DFT results

Calculations on a substitutional zinc defect (Zn_In) near the interface of bixbyite In2O3(001) capped with amorphous Al2O3 (3.9 Å deep in bixbyite-phase In2O3, relative to interface 1) with HSE (remark: one site in one model; this method missed its lab check) yield a transition level above valence band of bixbyite In2O3 (+1/-1) of 0.92 eV.